Compound & Space group & Case & Functional & a-axis lattice constant [Å] & Cell parameter along the c axis [Å] & Mean dopant-site bond length (CN = 10) [Å] & ΔV/V (per-atom volumes) [%] \\
\hline
LaYNi₄Ga₂ intermetallic & No. 187 & Cu-for-Ni substitution (next to 3 Ga, 1 La, 3 Ni and 3 Y), substituted fraction x = 1/16 & r2SCAN & 4.147 & 9.307 & 2.719 & 0.408 \\